anatase (TiO₂), interstitial In diffusion, path: the lowest for long-range travel, charge +3 by PBEsol (remark: not checked against measurements) -> activation energy for migration 0.82 eV, migration volume (positive if pressure raises the barrier) -5.5 Å^3, ∂E_m/∂ε_biax in the (001) plane, tensile strain positive 93 meV/%, (∂E_m/∂ε)_min over orientations, uniaxial stress along [100], tension positive -78 meV/%, upper limit over orientations of the slope of hopping barrier versus tensile strain, uniaxial loading along [100] 155 meV/%
TiSi₂ (space group Fddd), Ag diffusion via vacancies, on Ti's site, paired with a vacancy of Ti, axes a < b < c by PBEsol on r²SCAN geometries (remark: not checked against measurements; an upper bound; activation energies built on it missed their lab check) -> activation energy for migration in three dimensions 4.24 eV, energy of the highest solute–vacancy exchange transition state above the lowest-energy solute–vacancy pair 3.73 eV
NiSi (space group Pnma), Y migration by the vacancy mechanism, on Ni's site, paired with a vacancy of Ni, axes b < a < c by RPBE on r²SCAN geometries (remark: not checked against measurements; activation energies built on it missed their lab check) -> migration energy along [010] 2.09 eV, upper estimate of the hopping barrier for two-dimensional migration within the (001) plane 2.58 eV, E_m (3D), upper bound 3.01 eV, energy of the highest solute–vacancy exchange transition state above the lowest-energy solute–vacancy pair 2.09 eV
Rh, migration of the Ga(Rh)–V(Rh) pair, path: the lowest for long-range travel by PBEsol -> activation energy for migration 1.78 eV